First-principles data

Formula, Space group, Theory, Result
As2 Sn1 Sr1, Fdd2, r²SCANh, calculated minimum vertical gap between the valence and conduction bands 1.50 eV; ρ_calc 4.95 g cm⁻³; ΔE vs. competing phases 45 meV/atom
Al1 Gd3 Mg2 O12 Si2, I41/acd, HSE06, calculated minimum vertical gap between the valence and conduction bands 5.31 eV
Be1 Cl2, R3m, HSE06, calculated minimum vertical gap between the valence and conduction bands 4.86 eV
RbAl4Sb3Te2, P-4m2, HSE06, calculated minimum vertical gap between the valence and conduction bands 1.68 eV
calcite-type BaCO3, -, HSE06, calculated minimum vertical gap between the valence and conduction bands 6.08 eV
Ba2 C1 O4, Pnma, HSE06, calculated minimum vertical gap between the valence and conduction bands 6.07 eV
I8 Mg3 Os1, P63mc, HSE06+D3, calculated minimum vertical gap between the valence and conduction bands 2.91 eV; ρ_calc 5.77 g cm⁻³; ΔE vs. competing phases 80 meV/atom
Cu9 Mg1 Mn1 Rb1 S13 Sb4, C2, HSE06, calculated minimum vertical gap between the valence and conduction bands 2.15 eV; ρ_calc 4.43 g cm⁻³; ΔE vs. competing phases 45 meV/atom